Crystal  Symmetry  Functional  Mean electron effective mass [m_e]
Cl6MgMnPb  P-31c, trigonal  r²SCAN+U+rVV10  1.30
Hf2NpSe6  C2/m, monoclinic  r²SCAN+rVV10  3.30
BrPuSe  Pmmn, orthorhombic  r²SCAN+rVV10  6.90
AgCdF4Na  Imma, orthorhombic  r2SCAN  0.55
F6Fr2RhTl  Fm-3m, cubic  r2SCAN  1.40
Sc3BO6  Cmc21  r2SCAN  2.70
CrO8Se2Tl  P-3, trigonal  r2SCAN  3.40
Ga2HgS3Te  P1, triclinic  r²SCAN+rVV10  0.20
YScO2(O2)  Cm  r2SCAN  2.20
Li2Mg3MnO6  C2/m  r²SCAN+U  1.60
ClSTm  Pmmn, orthorhombic  r²SCAN+rVV10  0.74
C3H6NNaO4  P21/c, monoclinic  r²SCAN+rVV10  8.10
Cl6InScSr  P-31c, trigonal  r²SCAN+rVV10  3.00
Sc2Se4Ti  C2/m, monoclinic  r2SCAN  1.30
ordered K1.5Li0.5PdO3  C2/m, monoclinic  r2SCAN  2.70
Ge4MnO12Y2  Cmme, orthorhombic  r²SCAN+U  0.42
CaO13P3Sb3  P21/m, monoclinic  r2SCAN  1.10
C14H16N2NiO6  P21/c, monoclinic  r²SCAN+rVV10  3.40
Cu2ZnSiS4  Pmn21  r2SCAN  0.28
Cs3HoF6  C2/m  r2SCAN  0.50
Mg2InWO6  P1  r²SCAN+U  1.30
Cl3Nd3O6U  P63/m, hexagonal  r2SCAN  5.80
CsH4KZn  Cmcm, orthorhombic  r2SCAN  0.72
H2Nd2SSe  P-3m1, trigonal  r2SCAN  0.40
Ag3AsSe4  Pmn21, orthorhombic  r²SCAN+rVV10  0.16
Ag2F6Ru  P4/mnc, tetragonal  r2SCAN  18.00
Rb2UBr4Cl2  C2/m  r²SCAN+U  14.00
Cu2GdLuO2S2  P4mm, tetragonal  r2SCAN  0.35
F5PdZn  C2/c, monoclinic  r2SCAN  1.80
TlPO4·H2O  P-1, triclinic  r2SCAN  0.55
CaCl6KTl  P-31c, trigonal  r²SCAN+rVV10  2.00
TlSrTbBr6  P-31c  r²SCAN+rVV10  1.30